Calculated properties

Q: What does DFT (r2SCAN) give for Ca2Pd4Sn3As [P-4m2]?
A: The unscreened Drude plasma frequency ħω_p is 4.68 eV, the minimum unscreened plasma energy over polarizations is 2.87 eV, the lowest bulk plasmon energy is 11.72 eV, the −Re(ε)/Im(ε) at a wavelength of 633 nm is 1.0, the αs (opaque sample) is 33 % and the daylight transmittance of a 10 nm film is 47 %.

Task: estimate the DFT (r2SCAN) result for orthorhombic NiSc [Pnma, orthorhombic].
Answer: unscreened Drude plasma frequency ħω_p 3.76 eV, minimum unscreened plasma energy over polarizations 2.91 eV, lowest bulk plasmon energy 14.17 eV, −Re(ε)/Im(ε) at a wavelength of 633 nm 0.26, αs (opaque sample) 40 % and daylight transmittance of a 10 nm film 27 %